DFT results

Calculations on ordered AlSb0.5As0.5 [#115] with LDA yield a ΔEf of -0.3 eV per atom.

With vdW-DF-C09, we obtain for PbSnSb2 [R3m] a mean atomic volume of 40 Å3/atom.

With PET-MAD-S 1.6 (machine-learned potential), we obtain for Al1 Ga1 In1 P3 [#8] (-0.5% uniaxial strain along [010]) a mean atomic volume of 22 Å3/atom.

With PBE, we obtain for C3 Pb1 Si2 [#44] (remark: without LO-TO splitting) an ω_max(Γ) of 824 cm-1.

Calculations on Al1 Cu1 [#166] with PBEsol yield a density of states within about 0.2 eV of the Fermi energy of 0.309 states/eV per atom, a Fermi velocity averaged over the Fermi surface of 9.629 10⁵ m/s and an energy per atom referenced to the P-1 structure of 112.9 meV/atom.

With PBE, we obtain for Cu1 Li1 S3 Zr1 [#63] a ΔEf of -1.2 eV per atom.

Calculations on B3 beryllium monosulfide (+1.5% uniaxial strain along [001], other dimensions held) with LDA yield a computed Eg (direct) of 5.421 eV.

Calculations on SnO2 [P3121] with PBE yield an average electron effective mass of 0.37 m_e. Measurements on SnO2 (P42/mnm) find an electron mass of 0.3 m_e (density-of-states).

Calculations on ordered Mg0.25Zn0.75O [#156] (+0.8% biaxial strain in the (0001) plane) with r2SCAN yield a mean atomic volume of 12 Å3/atom.

Calculations on ordered CdS0.5Se0.5 [#156] (+3% biaxial strain in the (11-20) plane, other dimensions held) with PBE yield a strain energy Es of 16.47 meV/atom and an average in-plane normal stress (+ tensile, − compressive) of 2.921 GPa.

Calculations on Ba1 Pb1 S2 [#166] (-3% uniaxial strain along [11-20]) with PET-OMAD-S (machine-learned potential) yield a mean atomic volume of 29 Å3/atom.

With SevenNet-l3i5 (machine-learned potential), we obtain for In1 N2 Y1 [#141] a ΔEf of -0.7 eV per atom.